First-principles data

formula & space group & system & functional & remark & result \\
\hline
amorphous InGaZnO4 & - & O atom (bonded to 2 In, 1 Ga and 1 Zn; 3.03 Å from the defect) at an O vacancy (charge +2; the missing O was bonded to 1 Ga and 2 Zn; nearest metals Zn at 2.6 Å, Zn at 2.8 Å, Zn at 2.9 Å, Ga at 2.9 Å and Ga at 3.5 Å) & r²SCAN & not checked against measurements; a learned potential made the glass; without the cell's charged background, about 0.2 eV higher per unit of positive charge; with the core hole its sign may differ & initial-state O 1s core-level binding energy shift relative to the O average in the defect-free film 0.19 eV; defect-induced initial-state shift in the O 1s binding energy of the same atom 0.07 eV \\
P21/c ZrO2 with 6.25% of the cations replaced by Y, charge-balanced by O vacancies at 1.56% site concentration & - & clamped to the polar phase's (111) plane at +2% biaxial strain, in its own lowest orientation, one quasi-random Zr30Y2O63 cell & GGA-PBEsol & not checked against measurements & calculated bandgap energy (counting any defect levels) 3.60 eV \\
aqueous [CrF(OH)3(H2O)2]⁻ ion & - & octahedral, quartet & ωB97M-V/SMD//B3LYP-D4 with no outer waters & - & WBI(Cr–F) 0.38; minimum chromium–hydroxide Wiberg bond index 0.49; maximum Cr–OH Wiberg bond index 0.56; Wiberg bond index for Cr–O(aqua) 0.21 \\
isolated slab with 5 metal-atom layers built from bulk P42/nmc HfO2 in the (101) orientation & - & indexed on a 3.6 × 3.6 × 5.2 Å cell, with 4 H2O taken up on each face per 45 Å² cell & r2SCAN+rVV10 & not checked against measurements; it may have no barrier to the lower form; some molecules are loosely bound and turn easily; sensitive to the arrangement of H; only metastable & average cation Bader charge in cation layer 1 (counted from the surface with the higher vacuum level) 2.67 e; average cation Bader charge in cation layer 2 (counted from the surface with the higher vacuum level) 2.67 e; average cation Bader charge in cation layer 3 (counted from the surface with the higher vacuum level) 2.67 e; average cation Bader charge in cation layer 4 (counted from the surface with the higher vacuum level) 2.67 e; average cation Bader charge in cation layer 5 (counted from the surface with the higher vacuum level) 2.66 e \\
unpassivated Rh(111) surface & - & reaction MoF6 → MoF5* + F* (dissociative adsorption), 0.99 nm² cell & r2SCAN+rVV10 & r2SCAN+rVV10's magnetism here may be an artefact & ZPE correction to the activation barrier, relative to the adsorbed state -0.01 eV; difference in zero-point energy between the transition state and the separated reactants -0.03 eV; ZPE correction to the adsorption energy of the unreacted adsorbed state -0.03 eV; zero-point energy correction to the reaction energy from the separated reactants to the product -0.03 eV \\
bare Mo(110) slab & - & tetrakis(dimethylamido)hafnium adsorbed on a full inhibitor layer of butanethiol (bound by BuSH → C4H9S* + ½ H2; 5.9 per nm²), 1.54 nm² cell & rev-vdW-DF2//r2SCAN+rVV10 & not checked against measurements & molecular ΔE_ads (negative for binding) -0.54 eV \\
ordered Hf0.5Zr0.5O2 & P2_1 & substitutional P on the Hf site, an ordered alloy & DD-RSH-CAM & this method missed its lab check & highest stable charge state 1 e; q_min (lowest stable charge state) -1 e \\
TiN & Fm-3m & random substitution of nitrogen by oxygen, 12.0 per 100 lattice sites, or 24% of the N sites, atoms at rest, averaged over directions & r2SCAN + Kubo-Greenwood on PBEsol geometries & not checked against measurements & residual (zero-temperature) resistivity 36.6 uOhm cm; specific residual resistivity of the defects ρ0/c 3.0 μΩ cm per % of sites \\
clean Si(001)-2×1, with its top layer of Ge & - & reaction Si (adatom) + Ge (top layer) → Si (top layer) + Ge (adatom) (an adatom's exchange into the top layer), 2.36 nm² cell & rev-vdW-DF2//r2SCAN+rVV10 & not checked against measurements & activation energy Ea 0.78 eV; energy barrier of the reverse step 0.87 eV \\
Cu(111) (clean surface) & - & N atom (bonded to 2 H and N, and to Cu of the surface) of intact adsorbed Me2NNH2, coverage 1.14 per nm² & r2SCAN+rVV10 & - & bonded N–H distance 1.02 Å; length of the N–N bond 1.46 Å; N–Cu(surf) bond length 2.13 Å; z coordinate relative to the highest non-hydrogen atom of the slab without adsorbate 2.1 Å \\
intermediate in the aqueous cleavage of the Si-N bond of Si(NH2)-NH at a corner of the cage Si4(NH)6, whose other corners bear H (a cluster model of silicon nitride) by acid hydrolysis with H3O⁺ & - & 3 further explicit waters, etchant at 1 mol/L, associative path; at this point: adduct & ωB97M-V/SMD//B3LYP-D4 & - & bond order (Wiberg) of the Si–N linkage to the departing fragment 0.42; IAO charge on the central Si atom 1.70 e; partial charge on the leaving nitrogen from intrinsic atomic orbital analysis -0.95 e; Wiberg bond order of the new Si–O bond 0.38 \\
α-GeTe & R3m & W on Ge's site & DD-RSH-CAM & this method missed its lab check & highest stable charge state 1 e; q_min (lowest stable charge state) 0.00 e \\
substrate-free HfO2 film with a thickness of 6 cation layers, cut parallel to the (100) plane of the polar Pca21 crystal & - & polar axis c, 1×2 cell, bare, doped with 1 Al for Hf and 1 interstitial H per 51 Å² cell, dopants in the outermost cation layer & r2SCAN+rVV10 & not checked against measurements; the doped film is only metastable & ⟨ECoN⟩ of Al 3.9; average Al bond length 1.775 Å; ⟨q_Bader⟩ of Al 2.47 e; distance between the closest pair of Al and H atoms 3.82 Å; change in bond vectors far from the dopant atoms (mean) 0.02 Å \\
reaction AlBr* → Al* + Br* on Al-terminated γ-TiAl(110) & - & - & harmonic transition-state theory on RPBE//rev-vdW-DF2 & - & log10 of the forward rate constant in s⁻¹ at 200 °C 2.0; log10 of the forward rate constant in s⁻¹ at 300 °C 3.8; log10 of the forward rate constant in s⁻¹ at 400 °C 5.1; log10(k_rev/s⁻¹) at 300 °C, per site at unit coverages 11.3; log10 of the fraction of gas-phase collisions with the surface that lead to reaction at 300 °C 0.0 \\
KCu2Se2 & I4/mmm & r2SCAN structure & LAK & - & G/A (ballistic) across (001) 0.125 ×10¹⁵ S/m²; G/A (ballistic) across (100) 0.375 ×10¹⁵ S/m²; G/A (ballistic) across (110) 0.375 ×10¹⁵ S/m²; G/A (ballistic) across (101) 0.365 ×10¹⁵ S/m²; G/A (ballistic) across (111) 0.369 ×10¹⁵ S/m² \\
an isolated pair of neutral P and Rh atoms & - & lowest electronic state found, spin-unrestricted & scalar-relativistic PBE0 & unlike r2SCAN's & twice the total spin projection (2S_z) at 0.7 Å 0.00 \\
uncovered Ru(0001) compared with a SiOCH surrogate, methylated amorphous SiO2 carrying 2.8 Si-bound CH3 and 1.4 OH per nm² & - & initial uptake of (benzene)(1,3-cyclohexadiene)ruthenium after the inhibitor (dimethylamino)trimethylsilane (100 Pa; a full layer wherever it stays), precursor at 10 Pa & transition-state theory on r2SCAN+rVV10 (no better than guessing on published processes) & this method missed its lab check on sticking probabilities; first steps on ideal surfaces, not a film's selectivity; one patch of a glass that a learned potential made; the slab may have a lower form; this approach missed its lab check on selectivity; uptake on Ru(0001) may be too high; uptake on SiOCH may be too low & log10 of the uptake selectivity for Ru(0001) over SiOCH (ratio of rates) at 150 °C 20.1 \\
Al/Ir-terminated IrAl(110) with adsorbed CH3C & - & - & optB88-vdW//rev-vdW-DF2 & the same calculation in rev-vdW-DF2 missed its lab check & E_f (vs. CH4(g), H2(g)) 1.74 eV \\
Mg-substituted polar orthorhombic Hf0.5Zr0.5O2 with Mg on 6.25% of cation sites and 3.12% of the O sites vacant to compensate it & - & stress-free, one quasi-random Hf15Zr15Mg2O62 cell, single domain, axis 1 the long one and 3 along the polarization as counted from fluorite & r²SCAN & not checked against measurements & elastic modulus C44 75 GPa; elastic modulus C55 74 GPa; elastic modulus C66 101 GPa \\
amorphous In-Ga-O with In:Ga = 3:1 & - & O atom (neighbours Ga at 1.85 Å (which has 4 O), In at 2.12 Å (4 O), In at 2.17 Å (6 O)), defect-free, quenched sample 2, 1 eV broadening, energy scale calibrated to ZnO's measured peak & LAK with a full core hole on r2SCAN geometries & not checked against measurements; a learned potential made the glass & absolute height of the 1st of 3 peaks in the oxygen K-edge absorption spectrum 1.06 Mb; O K-edge absorption cross section at the 2nd of 3 peaks 0.89 Mb; photoabsorption cross-section σ at the 3rd of 3 O K-edge peaks 0.57 Mb \\
Si dangling bond (backed by two Si and one O) near the interface of SiO2 on Si(001) (model 3) & - & 0.7 Å into the Si from interface 2, total charge +1, reaction: Si-H → bare Si + H in a nearby bond & r²SCAN & one path at one site in one model; only H's modes are counted; the same calculation in HSE06 missed its lab check & ΔZPE of the forward barrier for H -0.075 eV; ΔE_ZPE‡ (forward, D) -0.053 eV; ZPE correction to the reverse activation energy (H) -0.045 eV; ZPVE correction to the reverse reaction barrier with D -0.032 eV; ZPE correction to the reaction energy (H) -0.030 eV; reaction-energy shift from zero-point motion for ²H -0.021 eV \\
MoSi2 & I4/mmm & 1/2[1-11](110) slip, between atomic planes 2.25 Å apart, under 2% tensile biaxial strain in the plane & PBEsol on r2SCAN geometries & not checked against measurements & unstable stacking energy, atoms relaxed laterally as well as along the fault normal 1955 mJ/m² \\
amorphous WO3 with 4.1 OH/nm² (model of the native oxide on W) & - & reaction Ru(cymene)(chd) → C16H21Ru* + H* (by C-H scission; Ru(cymene)(chd) = (1,3-cyclohexadiene)(p-cymene)ruthenium), 1.46 nm² cell, gas at 10 Pa & transition-state theory on rev-vdW-DF2//r2SCAN+rVV10 & this method missed its lab check on sticking probabilities; a lower path may exist; an electron probably moves on adsorption; one patch of a glass that a learned potential made; the adsorbed molecule is an ion; with estimated vibrations & log10 of the rate constant from the adsorbed state in s⁻¹ at 250 °C 0.5 \\
single layer of MoS2 in which 2.9 sulfur atoms per nm² have each been exchanged for 2 O & - & 1.40 nm² cell & r2SCAN+rVV10 & a rebuilt layer, which a real surface needn't reach; this coverage is unstable against its neighbours, or a lower structure was missed & initial mean Bader charge of surface S later bonded to 3 added O -0.66 e; mean net atomic charge (Bader) after modification, surface S with 3 added O neighbors 2.50 e \\
polar orthorhombic (Pca21) ZrO2 with Ga on 6.25% of the cation sites and F on 3.12% of the anion sites & - & stress-free, one quasi-random Zr30Ga2O62F2 cell, uniform polarization reversal with oxygen crossing the cation planes, through Pbcm & HSE06 on r2SCAN+rVV10 geometries & - & calculated bandgap energy (at the transition state) 5.55 eV \\
Er-substituted polar orthorhombic ZrO2 with Er on 6.25% of cation sites and 1.56% of the O sites vacant to compensate it & - & stress-free, one quasi-random Zr30Er2O63 cell & DFT-LDA & not checked against measurements & B_VRH 221 GPa; shear modulus (Voigt–Reuss–Hill average) 100 GPa \\
gas-phase dissociation CuH(hfac)⁻ → CuH⁻ + hfac & - & hfac: hexafluoroacetylacetonato & ωB97M-V//ωB97X-D3(BJ) & not checked against measurements; the double hybrid and the other functionals disagree & ΔE_diss(0 K) 5.32 eV \\
otherwise H-covered Si(110) & - & reaction I* + H* → HI(g) (recombinative desorption) at two bonded surface atoms (Si-I and Si-H), 1.25 nm² cell & r2SCAN+rVV10 & - & transition-state interatomic distance of the I–H bond made in the reaction 1.66 Å; d(Si–H) at the TS (bond cleaved) 2.93 Å; d(Si–I) at the TS (bond cleaved) 3.82 Å; lower bound on the size of the imaginary frequency along the reaction coordinate at the TS 324 cm^-1 \\
CuAu-ordered Ga0.5Al0.5As & - & substitutional Au on the Al site, an ordered alloy & r2SCAN with HSE06 band edges & a further charge may be stable & highest stable charge state 0.00 e; q_min (lowest stable charge state) -2 e \\
amorphous SiO2 surface bearing 4.1 OH groups per nm² & - & tetrakis(dimethylamido)hafnium adsorbed on a full inhibitor layer of benzotriazole (bound by benzotriazole + OH* → C6H4N3* + H2O; 2.1 per nm²), less one molecule per cell,, 1.45 nm² cell & ωB97M-V//r2SCAN+rVV10 & not checked against measurements; one patch of a glass that a learned potential made; the reference layer relaxed to a lower form; the slab has a lower form & molecular ΔE_ads (negative for binding) -1.09 eV \\
OsGe2 & C2/m & r2SCAN structure, axes b < c < a & GGA-PBEsol & it has a gap, or nearly one, in some functional, so may be no metal & constant-mean-free-path ρλ (harmonic mean over the three principal axes) 83.2 ×10⁻¹⁶ Ω m² \\
amorphous Ga-Zn-O with Ga:Zn = 1:5 & - & H atom (neighbours Zn at 1.58 Å (which has 2 O), Ga at 1.85 Å (4 O); nearest O at 2.48 and 2.56 Å) at an O vacancy holding one H (charge 0; as H on metal; the missing O was bonded to 1 Ga and 3 Zn; nearest metals Ga at 1.7 Å, Zn at 2.1 Å, Zn at 2.1 Å, Zn at 2.5 Å and Ga at 3.2 Å) & HSE06 on r2SCAN geometries & a learned potential made the glass; this form is never the stable one in HSE06 & s-like net spin within the atom's PAW radius 0.010 electrons \\